Computed values

With HSEsol, we obtain for helium (He) in Im-3m a calculated energy band gap of 20.3 eV.
Calculations on V2Pd3 in I4/mmm (+1.5% uniaxial strain along [110]) with DFT-r2SCAN yield a calculated energy band gap of 0.0 eV.
With DFT-PBEsol, we obtain for BaSrNi6 in R-3m a density of states within about 0.2 eV of the Fermi energy of 0.940 states/eV per atom.
With DFT-r2SCAN, we obtain for NbTaIr6 in P-6m2 a ΔEf of -0.7 eV/atom.